Calculations on a neutral Li interstitial in Zn2SiO4 [I-42d] (28-atom cell, from the pure elements) with LDA (remark: doubtful: it includes the strain energy of another functional's geometry) yield a formation energy of 0.53 eV.
Calculations on the (001) face of Nb3Au2 intermetallic [I4/mmm, no. 139] (t_film = 15.1 Å) with LDA yield a WF of 5.12 eV.
With PBE+D3, we obtain for LaAuAl3 [I4mm] an average DOS within approximately ±0.4 eV of the Fermi level of 0.294 states/eV per atom.
With r2SCAN, we obtain for RuNiAl3 intermetallic [I4mm, no. 107] an average DOS within approximately ±0.2 eV of the Fermi level of 0.303 states/eV per atom.
Calculations on CoPd2Ni intermetallic [Pmm2, no. 25] with WC yield an average DOS within approximately ±0.2 eV of the Fermi level of 1.042 states/eV per atom, a mean magnitude of the group velocity on the Fermi surface of 2.984 10⁵ m/s, a spin polarization around the Fermi energy of -73.63 % and a maximum site-projected spin moment of 1.953 μB.
With PBEsol, we obtain for Cd3Hg2STe4 [Cm] a formation energy referenced to the Imm2 phases of Hg5STe4 and Cd5STe4 of 6.608 meV per atom.
With WC, we obtain for neutral Al(In) in ordered GaAl0.5In0.5O3 [R3, no. 146] (40-atom cell, chemical potentials of the pure elements) (remark: doubtful: it includes the strain energy of another functional's geometry) a formation energy of -3.63 eV.
Calculations on zirconium monosulfide [P4/nmm, no. 129] with PBE yield an average DOS within approximately ±0.2 eV of the Fermi level of 0.646 states/eV per atom.